Computed values

[HSE] ScNbGe [I4/mmm], (001) facet, 14.8 Å film: work function = 2.9 eV
[r2SCAN-L] MgCd2SeTe2 [P3m1], Cl dopant on a Te site (Cl_Te) (site 4 of 4), 1 in 12: calculated largest gap near E_F = 0.750 eV, calculated energy separation between the highest filled and lowest empty states = 0.000 eV
[HSE] Mg4Au2In [R-3m], (10-11) facet, 4.0 Å film (remark: doubtful: it includes the strain energy of another functional's geometry): surface energy σ = 0.9 J/m²
[r2SCAN+D3(BJ)] AgCrO3F [C2/m], two-dimensional (2D) nanosheet, 2 layers: harmonic average of the effective mass of holes over crystal directions = 2.292 m₀